{"formula": "ordered Sn0.5Ge0.4375Si0.0625", "sg": "P1", "xc": "DFT (r2SCAN)", "lattice constant a [Å]": 4.312, "lattice constant b [Å]": 7.501, "lattice constant c [Å]": 14.83}